## bare, unpassivated (100) TiN, surface Ti atom (bonded to 5 N, and to Cl of the adsorbate; 0.1 Å below the adsorbate-free surface's top heavy atom; one of 3 alike) beside intact adsorbed BCl3, coverage = 0.86/nm2
RPBE ΔSCF on r2SCAN+rVV10 geometries results
remark: its lab check passed, but had no case like this
Ti 2p3/2 relative binding energy (substrate line set to zero): 0.03 eV

## bare (001) surface of C54-TiSi2, surface Ti atom (bonded to 8 Si, and to S of the adsorbate; level with the adsorbate-free surface's top heavy atom) beside intact adsorbed BuSH, coverage = 0.64/nm2
RPBE ΔSCF on r2SCAN+rVV10 geometries results
remark: its lab check passed, but had no case like this; the thin slab distorts; the surface is metastable, as it has a lower form
Ti 2p3/2 relative binding energy (substrate line set to zero): 0.47 eV